* gas-phase ZrF4(NH3) fragmenting into ZrF3(NH3) and atomic fluorine: PBE0-D3(BJ)//ωB97X-D3(BJ) (remark: not checked against measurements) bond dissociation energy at 0 K 6.61 eV
* amorphous oxide of Ga and Zn in the atomic ratio 1:2, Zn atom (neighbours O at 1.92, 1.92, 2.02 and 2.32 Å; nearest metal Ga at 2.87 Å; 2.09 Å from the defect) at an O vacancy (charge +1; the missing O was bonded to 4 Zn; nearest metals Zn at 1.7 Å, Zn at 2.1 Å, Zn at 2.1 Å, Zn at 2.6 Å and Zn at 3.2 Å): LAK on r2SCAN geometries (remark: a learned potential made the glass; this form is never the stable one in HSE06) net s spin on the atom (in its PAW sphere) 0.001 electrons, net p spin on the atom (in its PAW sphere) 0.008 electrons, net d spin on the atom (in its PAW sphere) 0.018 electrons
* oxygen–silicon neutral-atom pair in isolation, lowest electronic state found, head-on collision, vs. center-of-mass energy: scalar-relativistic LDA (remark: not checked against measurements) distance of closest approach (at 1000 eV) 0.3171 Å, distance of closest approach (at 3000 eV) 0.1871 Å
* zinc blende gallium phosphide (F-43m), F(i), q = -1, n_def = 1 × 10²⁰ cm⁻³, no scattering by free carriers: r2SCAN + T-matrix and Boltzmann transport (remark: this method missed its lab check on dopants that give free carriers; the defect's scattering is probably a little low) lattice thermal conductivity at 300 K (free paths limited by boundaries to 20 nm) 6.24 W/(m K), lattice thermal conductivity at 300 K (free paths limited by boundaries to 100 nm) 13.4 W/(m K), lattice thermal conductivity at 300 K (free paths limited by boundaries to 1000 nm) 26.9 W/(m K)